zinc-blende gallium(III) nitride, +3% [110]/[001] shear strain / GFN1-xTB (tight binding) / E(ε) − E(0): 2.535 meV per atom / shear stress: 2.090 GPa
Sc<sub>2</sub>SnN<sub>3</sub> (Immm, #71) / r2SCAN meta-GGA / ρ: 5.650 g/cc / mean nearest-neighbour distance: 2.226 Å / unit cell dimension a: 3.262 Å / length of lattice vector b: 4.535 Å / length of lattice vector c: 9.957 Å / mean bond length between the Sn site and its 6 nearest neighbours: 2.381 Å